Calculated properties

r2SCAN+rVV10 run on LaAlO3 glass, reaction La-O + H2 → La-H + H-O of one molecule with one La-O bond, at one 2.68 Å bond picked as typical, with the attacked La bonded to 6 O, and the leaving O to 1 Al and 3 La at angles of 92°, 100° and 141° to the bond, in the product (remark: a learned potential made the glass; other bonds change too; the attacked bond doesn't fully break) finished: interatomic distance from the attacked La center to the leaving-group O = 2.88 angstrom, distance between the attacked La and the attacking H of the molecule = 2.29 angstrom, attacking hydrogen–transferred hydrogen separation = 3.26 angstrom, O···H distance (leaving atom to transferred atom) = 0.98 angstrom
r2SCAN on HSE06 geometries run on beta-Ga2O3, Mn_Ga, charge -1, spin 5/2, on the Ga site with 6 O at a mean 2.00 Å, about Cs symmetry, nucleus: Ga with 4 O at 1.80 to 1.87 Å, 3.37 Å from the atom with the most spin, mean of 2 alike finished: ⁶⁹Ga quadrupole coupling constant = 20.3 MHz, Voronoi spin population of the atom = 0.007 electrons
r2SCAN on HSE06 geometries run on AlN, V_N–S_N complex, charge -1, spin 1/2, about C1 symmetry, nucleus: S with 4 Al at 2.21 to 2.33 Å, part of the defect, 3.46 Å from the atom with the most spin (remark: the isotropic part lacks core polarization) finished: ³³S hfcc a_iso = 5.82 MHz, ³³S axial hyperfine coupling constant b (where A∥ = a + 2b) = 0.40 MHz
binary-encounter-Bethe (BEB) theory on Hartree-Fock orbitals with an ωB97M-V threshold run on gaseous GeI2, name: diiodogermylene (remark: this method missed its lab check) finished: maximum total electron-impact ionization cross section = 14.4 Å²
LAK on r2SCAN geometries run on a-Ga-Zn-O (cation ratio Ga:Zn = 1:5), O atom (bonded to 4 Zn; 3.17 Å from the defect) at an O vacancy holding one H (charge -1; as H on metal; the missing O was bonded to 1 Ga and 3 Zn; nearest metals Ga at 1.6 Å, Zn at 1.7 Å, Zn at 2.1 Å, Zn at 2.2 Å and Zn at 3.0 Å) (remark: such values missed their lab check; a learned potential made the glass; it may ionize in a larger cell; metals trap two of the electrons, and in HSE06 such forms are almost never as stable as charge +1) finished: nuclear quadrupole coupling constant C_Q of ¹⁷O = -1.88 MHz
r2SCAN on HSE06 geometries run on 4H-SiC in P63mc, Mg on Si's site next to P on Si's site, 4H polytype, charge +1, spin 1, on the quasi-cubic site of Si and the quasi-cubic site of Si, about C1 symmetry finished: total carbon spin population = 1.85 electrons, total magnesium spin population = 0.10 electrons, total phosphorus spin population = 0.00 electrons, total silicon spin population = 0.05 electrons
ωB97M-V/C-PCM//B3LYP-D4 run on HF attack on an AlCl2(H2O)-PH2 cluster representing AlP with Al–P bond rupture in aqueous medium, 3 further explicit waters, etchant at 1 mol/L, a path on which the metal first binds the new group (remark: this method missed its lab check; includes the metal's uptake of water; the metal may hold too few waters) finished: ΔG of the reactant complex vs. separated reactants (25 °C) = 0.4 kJ mol⁻¹, free energy of transition state TS1 above the separated reactants, transfer of 3 H, 25 °C = -3.5 kJ mol⁻¹, relative Gibbs free energy of INT1 vs. separated reactants (bond intact, no new non-water group on the metal, 25 °C) = -84.5 kJ mol⁻¹, ΔG_TS2 (Al-F bond forming + H transfer, T = 25 °C, relative to the free reactants) = -24.7 kJ mol⁻¹, free energy of intermediate 2, with the bond unbroken and a new non-aqua ligand on the metal centre, relative to the isolated reactants at 25 °C = -115.7 kJ mol⁻¹, ΔG of the product complex vs. separated reactants (25 °C) = -126.7 kJ mol⁻¹
rev-vdW-DF2 run on AlH(CH3)* → AlH* + CH3* step on Al-terminated D0₂₃ ZrAl3(110) (remark: this method puts whole depositions too far uphill) finished: reaction energy at infinite separation of the adsorbed species = 0.40 eV